First-principles data

Crystal & System & Functional & Remark & Result \\
\hline
Cu(100) at a terrace loading of 8.9 F/nm² & etch step *CuF + *F → CuF2(g) (the Cu is an adatom, and takes F from the terrace), 1.01 nm² slab cell & r²SCAN+rVV10 & the saddle may be that of another motion & ΔZPE of the barrier 0.00 eV \\
the reaction Ni(acac)2(g) + SiH3CH3(g) → NiSi(s) + 1/2 CH2CCHCCH(g) + 3/2 CH3CCH(g) + 4 CO(g) + 6 H2(g) & acac: acetylacetonate & rev-vdW-DF2 & this method missed its lab check, putting depositions too far uphill & electronic reaction energy ΔE$_{r}$ 10.34 eV; reaction free energy at 200 °C with each gas at 1 bar 2.08 eV; reaction free energy at 300 °C with each gas at 1 bar 0.65 eV; reaction free energy at 400 °C with each gas at 1 bar -0.78 eV \\
Ga dangling bond (backed by two As and one O) with Si in place of the Ga near the interface of Al2O3 on cation-terminated In0.5Ga0.5As(001) & depth 0.4 Å in In$_{0.5}$Ga$_{0.5}$As from interface 1, upper cation-terminated In$_{0.5}$Ga$_{0.5}$As(001)/Al$_{2}$O$_{3}$ interface & TASK & one site in one model; one charge is only metastable; a nearby site is lower; a lower state of another sort isn't counted; the same calculation in HSE06 missed its lab check & (0/-2) charge transition level above the VBM of In$_{0.5}$Ga$_{0.5}$As 1.44 eV \\
H-covered Si(111) at 15.6 H atoms/nm², starting from the clean (2×2) reconstruction with adatoms and rest atoms & removal of one surface atom as SiH4(g), 1.53 nm² slab cell & HSE06//r²SCAN+rVV10 & not checked against measurements; a rebuilt layer, which a real surface needn't reach; an upper bound & minimum removal energy over the sites sampled, any ligands coming from the surface 0.50 eV \\